Simulation summary

Within PET-OMAD-S (machine-learned potential), Sc4RhGa3 (P4/mmm) is found to have a Hill shear modulus of 36.38 GPa, a Young's modulus (Voigt–Reuss–Hill average) of 96.42 GPa, an elastic stiffness coefficient c11 of 112.3 GPa, an elastic stiffness coefficient c12 of 91.30 GPa, an elastic stiffness coefficient c13 of 78.17 GPa and an elastic stiffness coefficient c33 of 109.9 GPa. chalcopyrite ZnSnAs2 (I-42d) was studied in MACE-MPA-0 (machine-learned potential), where its Hill shear modulus equals 24.85 GPa, its Young's modulus (Voigt–Reuss–Hill average) equals 65.47 GPa, its elastic stiffness coefficient c11 equals 81.59 GPa, its elastic stiffness coefficient c12 equals 48.47 GPa, its elastic stiffness coefficient c13 equals 49.30 GPa and its elastic stiffness coefficient c33 equals 79.89 GPa. When it is measured, the Young's modulus is 98 GPa.